Crystal  Symmetry  Theory  Result
La3Fe4Ga4  I-43m  r2SCAN meta-GGA  shear modulus μ 36.8 GPa; tensile modulus 94.8 GPa; Poisson's ratio 0.29; calculated density 6.74 g cm⁻³; K 74.8 GPa; AU 0.03
Mg2ZrIn  P4/mmm  r2SCAN meta-GGA  avg. Bader charge (Mg) 1.23 e; avg. Bader charge (Zr) -0.22 e; avg. Bader charge (In) -2.23 e
CaNiCu2  R3m  r2SCAN meta-GGA  V/N 17.4 Å³ per atom
KCaZnBr5  C2/c  r²SCAN+rVV10 shifted to the HSE06 gap  long-wavelength refractive index 1.74; ε∞ 3.04; refractive index at a wavelength of 589 nm 1.78; optical anisotropy Δn in the long-wavelength limit 0.022; birefringence value (Δn) at λ = 589 nm 0.024; V-number 33
Mg3Pt2Si4  C2/m  r2SCAN meta-GGA  shear modulus μ 37.1 GPa; tensile modulus 99.0 GPa; Poisson's ratio 0.33; calculated density 6.31 g cm⁻³; K 88.5 GPa; AU 2.3
Sr2CuIO6  I4/m  HSE06 hybrid DFT  computed band gap Eg 0.00 eV
Mo12P7  P-6  r2SCAN meta-GGA  bare Drude plasma energy 2.48 eV; minimum unscreened plasma energy over polarizations 1.71 eV; energy of the lowest-lying plasmon 23.22 eV; solar-weighted absorptance of an optically thick sample 37 %; visible light transmittance of a 10 nm film 17 %; width of the hyperbolic region 0.00 eV
Na3AlP3O9N  P213  HSE06 hybrid DFT  computed band gap Eg 6.92 eV